{"formula": "a free-standing (100) film of 8 cation layers cut from tetragonal (P42/nmc) HfO2", "case": "indexed on a 3.6 × 3.6 × 5.2 Å cell, with 3 × (O replaced by 2 F) on each face per 37 Å² cell", "xc": "r²SCAN+rVV10", "remark": "not checked against measurements; it may have no barrier to the lower form; only metastable", "mean cation Bader charge Q_B in cation layer 7 from the higher-vacuum-level side [e]": 2.70, "mean cation Bader charge Q_B in cation layer 8 from the higher-vacuum-level side [e]": 2.72}